c-Si, Ag–H defect pair (Ag_Si–H_i), N↑ − N↓ equivalent to 1 μB at q = +1 and 2 μB at q = 0 by HSE06 (remark: the spin is unsure; such values missed their lab check) => emission FWHM at 0 K for electron capture in charge state +1 0.09 eV
gas-phase dissociative electron attachment e⁻ + GeH(NMe2)2 → Ge(NMe2)2 + H⁻ by PBE0-D3(BJ)//ωB97X-D3(BJ) (remark: not checked against measurements) => thermodynamic energy threshold E_thr at 0 K 0.76 eV
O vacancy plus added NH near the interface between amorphous HfO2 and the amorphous In2O3 beneath it, at a depth of 2.4 Å in amorphous In2O3 from interface 1 by HISS (remark: one site in one model; a metastable level in HSE06; the glass itself may hold the carrier; the passivant doesn't stay bonded at the defect; the same calculation in HSE06 missed its lab check) => thermodynamic charge-state transition energy (+1/0) measured from the valence band top of amorphous In2O3 2.31 eV
carbon-depositing step CCC* → C2* + C* on mixed nickel/silicon-terminated NiSi(111) by harmonic transition-state theory on r2SCAN+rVV10//rev-vdW-DF2 (remark: the same calculation in rev-vdW-DF2 missed its lab check on barriers; the surface itself rearranges; a much lower path may exist) => log10 k_b (s⁻¹ per site, unit coverages) at 300 °C -5.1
isolated neutral Na–Zr atom pair, ΔE = E_pair − ΣE_atom, lowest electronic state identified by scalar-relativistic MP2 (remark: not checked against measurements; less sure, as one determinant describes the pair poorly) => interaction energy at a separation of 1.8 Å 4.547 eV, interaction energy at a separation of 2 Å 2.483 eV, interaction energy at a separation of 2.2 Å 1.370 eV, interaction energy at a separation of 2.4 Å 0.713 eV, interaction energy at a separation of 2.6 Å 0.259 eV, interaction energy at a separation of 2.8 Å 0.127 eV
displacement of 2 H2O from aqueous [Sc(H2O)7]³⁺ by one C2O4²⁻ ion to form [Sc(C2O4)(H2O)5]⁺, ligand, in any protonation state: oxalate by ωB97M-V/C-PCM//B3LYP-D4 with no outer waters (remark: the same calculation in ωB97M-V/SMD missed its lab check) => log10 of the complex formation constant at 25 °C 34.6
amorphous In-Ga-Zn oxide (In:Ga:Zn = 2:1:1), O atom (bonded to 3 In and 1 Ga; 3.42 Å from the defect) at an O vacancy holding one H (charge +1; as H on metal; the missing O was bonded to 2 In and 2 Zn; nearest metals Zn at 2.0 Å, In at 2.2 Å, In at 2.2 Å, Zn at 2.5 Å and Zn at 3.5 Å) by r²SCAN (remark: such values missed their lab check; a learned potential made the glass) => C_Q (e²qQ/h) of ¹⁷O -3.43 MHz, EFG asymmetry parameter η 0.17
tetragonal (P42/nmc) HfO2 with Al on 6.25% of the cation sites and compensating vacancies on 1.56% of the O sites, with the dopants filling adjacent cation planes in turn, normal to the polar phase's c axis, stress-free, Hf30Al2O63 cell by LDA (remark: the same calculation in r2SCAN+rVV10 missed its lab check; the tetragonal cell is distorted, and is tetragonal only on average) => mean static relative permittivity at constant strain 26.7, smallest principal component of the clamped static dielectric tensor 19.6, intermediate principal static dielectric constant at constant strain 29.6, greatest principal value of the static relative permittivity tensor at zero strain change 31.0
Cu self-diffusion along the coincidence interface of Cu(111) with N-terminated wurtzite AlN(000-1), matched at 13:9 surface cells, rotated by 13.9°, AlN strained by -2.2% and -2.2% by r²SCAN (remark: this method missed its lab check; an idealized interface) => vacancy migration barrier along [-101] (Cu vacancy) 1.11 eV, vacancy migration barrier along [1-21] (Cu vacancy) 1.11 eV, migration energy of the Cu self-interstitial atom (SIA) in the [-101] direction 0.51 eV, migration energy of the Cu self-interstitial atom (SIA) in the [1-21] direction 0.51 eV
gas-phase cleavage of the parent ion Si2H5⁺ into the fragment ion SiH3SiH⁺ and atomic H by ωB97M-V//ωB97X-D3(BJ) (remark: not checked against measurements) => ΔE_diss(0 K) 3.65 eV
PbHgSr (space group P6_3mc, hexagonal), at the r2SCAN equilibrium geometry by PBEsol + Boltzmann transport with a constant relaxation time (remark: the same calculation in r2SCAN missed its lab check on Hall coefficients for a constant mean free path) => ordinary R_H at 295 K (H ∥ a, low-field limit, negative if electron-like) -36.1 ×10⁻¹⁰ m³/C, ordinary weak-field Hall coefficient at 295 K with the field along the c axis (negative for electron-like carriers) -38.6 ×10⁻¹⁰ m³/C, orientation-averaged normal Hall coefficient at 295 K (low field, negative for n-type conduction) -36.9 ×10⁻¹⁰ m³/C
clean anatase TiO2(101) with adsorbed NO, associative (non-dissociative) adsorption at 0.86 nm⁻² by r2SCAN+rVV10 => total Bader charge summed over the adsorbate atoms, net of nuclear charge 0.03 e, vacuum energy level shift on adsorption -0.25 eV, absolute value of the Hirshfeld magnetic moment on the adsorbate 0.91 Bohr magnetons